Computed values

We ran r²SCAN on Al (aluminium) (Pm, monoclinic) and found that its volumetric mass density is 2.50 g/cm3, its energy above the lowest-energy combination of other phases is 66 meV per atom, its atomisation energy per atom is 3.53 eV/atom and its DOS at the Fermi level is 0.35 per eV per atom. When Al (Fm-3m) is measured, the cohesive energy is 3.39 eV per atom (sublimation energy). When Al (phase not stated) is measured, the density is 2.7 g/cm³ (293 K, cubic).
When Ge₂Nb₉Se₃S₃ (P-62m, hexagonal) is calculated with a learned potential, on a structure that the potential relaxed and DFT didn't, the MLIP-relaxed volume (no DFT relaxation) is 18.52 A^3/atom, the energy of formation ΔE_f from a machine-learned interatomic potential at the geometry optimized with that potential rather than DFT is -0.829 eV/atom and the ML-potential decomposition energy (negative if stable, structure relaxed by the potential and not by DFT) is 80 meV per atom.
We ran r2SCAN+U on WTeO6 (R-3) and found that its theoretical VBM–CBM gap is 2.51 eV.
When the Pd₉Ti₁₂Se₈S₁₆ (10-14) surface (R-3m, rhombohedral) is calculated with r²SCAN, the γ_surf is 0.41 J m⁻².
We ran r²SCAN on LiVMoS₄ (lithium vanadium molybdenum sulfide) (Pmma, orthorhombic) and found that its volumetric mass density is 4.02 g/cm3, its energy above the lowest-energy combination of other phases is 19 meV per atom and its atomisation energy per atom is 4.57 eV/atom.
We ran r²SCAN on Pr₁₀Ge₆O₂₇ (P1, triclinic) (remark: 4f moments left out) and found that its magnetization M is 0.00 μB per atom.
When Ga₃Si₄S₃ (P-3m1, trigonal) is calculated with optB86b-vdW, the volumetric mass density is 3.23 g/cm3 and the energy above the lowest-energy combination of other phases is 25 meV per atom.
We ran r²SCAN on the La₄Zn₃O₄TeSe₂S₂ (001) surface (I-4m2, tetragonal) (another cut) (remark: may be polar) and found that its γ_surf is 1.72 J m⁻².
When La₇Gd₉Si₈O₄₀ (P1, triclinic) is calculated with r2SCAN+U ΔSCF, the Stokes shift of the Ce³⁺ emission is 0.64 eV.
When NaBi₄S₇ (sodium bismuth sulfide) (R-3m, rhombohedral) is calculated with r2SCAN+rVV10, the modulus of rigidity is 16 GPa and the E-modulus is 43 GPa.
We ran r²SCAN on a (0001) slab of Co₈Ga₇Ge₅ (cobalt gallium germanide) (P3m1, trigonal) (slab: large) and found that its carbon adsorption energy calculated with the r²SCAN functional is 3.34 eV, its energy of adsorption of CH₃ (r²SCAN meta-GGA) is 0.62 eV and its ΔE(C*) − ΔE(CH₃*) computed with r2SCAN is 2.71 eV.
We ran r²SCAN on the K-Th-Pt compound KThPt₄ (R32, rhombohedral) and found that its volumetric mass density is 12.25 g/cm3, its energy above the lowest-energy combination of other phases is 32 meV per atom, its atomisation energy per atom is 5.74 eV/atom and its DOS at the Fermi level is 0.41 per eV per atom.
When the Fe-Co compound FeCo₂ (P4/mmm, tetragonal) is calculated with r²SCAN, the mean atomic volume is 11.3 A^3/atom.
When La₁₃Nd₆O₂₈ (lanthanum neodymium oxide) (R3m, rhombohedral) is calculated with r²SCAN, the bulk elastic modulus is 123 GPa.
When La6Ce3N10 (C2/m) is calculated with r2SCAN, harmonic, the r2SCAN wavenumber of the lowest Γ-point optical phonon (negative when imaginary) is 32 1/cm, the highest Γ-point phonon frequency without LO-TO splitting (r2SCAN) is 546 1/cm, the lowest r2SCAN phonon frequency at zone-boundary points q = G/2 (negative if imaginary) is 28 1/cm, the wavenumber of the largest imaginary mode at the r²SCAN level (written as negative, 0 if absent) is 0 1/cm, the ω_max (r2SCAN) is 546 1/cm and the mean vibrational frequency from the r²SCAN functional is 222 1/cm.
We ran r2SCANh on InGaBr₃ (indium gallium bromide) (Pc, monoclinic) and found that its magnetization M is 0.00 μB per atom.
When Na12Li3CuMg4Mo12O48 (R-3) is calculated with r²SCAN, the mean atomic volume is 12.9 A^3/atom.
We ran r2SCAN+rVV10 on the L10 PdAg (110) surface (P4/mmm, tetragonal) and found that its electron work function is 4.85 eV.
We ran r²SCAN on a (10-14) slab of FeGaO₃ (gallium iron oxide) (R-3, rhombohedral) and found that its γ_surf is 1.41 J m⁻².
We ran r2SCAN+rVV10 on Cd(OH)Cl (cadmium chloride hydroxide) (P6₃mc, hexagonal) and found that its energy separation to the next conduction band at the CBM is 2.24 eV, its smallest separation ΔE_min to the next band for near-edge hole states is 0.00 eV, its lowest hole effective mass in any crystal direction is 1.84 m₀, its highest hole effective mass in any crystal direction is 3.30 m₀, its abs(E_v↑ − E_v↓) is 0.00 eV and its energy separation to the next band at the valence band maximum is 0.00 eV.
We ran r2SCAN+rVV10 on a (10-1) slab of GdIn₆GaSe₂₀ (gadolinium indium gallium selenide) (P1, triclinic) and found that its γ_surf is 0.14 J m⁻².
We ran r2SCAN+rVV10 on α-dicesium molybdate (Pnma, orthorhombic) and found that its magnetization M is 0.00 μB per atom.
We ran r²SCAN on C15 TiFe2 (Fd-3m) and found that its E_f is -0.22 eV/atom. When TiFe2 (P63/mmc) is measured, the formation enthalpy is -87.4 kJ/mol, or -0.302 eV/atom.
We ran r²SCAN on the Cu-Zn-Ga compound Cu₁₁ZnGa₄ (Cm, monoclinic) and found that its mean atomic volume is 12.3 A^3/atom.
We ran r²SCAN on LaIrBr (lanthanum iridium bromide) (P-3m1, trigonal) and found that its mean atomic volume is 30.0 A^3/atom.
When a (0001) slab of VS₂ (vanadium(IV) sulfide) (P-3m1, trigonal) is calculated with rev-vdW-DF2, the electron work function is 5.74 eV.
When Al₃Ti₈N₇ (aluminum titanium nitride) (R-3m, rhombohedral) is calculated with r²SCAN, the magnetization M is 0.00 μB per atom.
When Sc₇Al₉O₂₄ (scandium aluminum oxide) (Cm, monoclinic) is calculated with r²SCAN, the E_f is -3.51 eV/atom.
When CuAlBPN4 (I-4) is calculated with r²SCAN, the bulk elastic modulus is 269 GPa.
We ran r²SCAN on V_{Fe}⁰ in Fe-Co-Al compound Fe₃CoAl₄ (P4/mmm, tetragonal) (Fe-rich) and found that its formation energy is 0.79 eV.
We ran r2SCAN+rVV10 on the CuAu-I ordered In₀.₅Ga₀.₅As (110) surface (P-4m2, tetragonal) and found that its γ_surf is 0.91 J m⁻².
We ran HSE on In2B3N3Se3 (P2) and found that its theoretical VBM–CBM gap is 2.19 eV.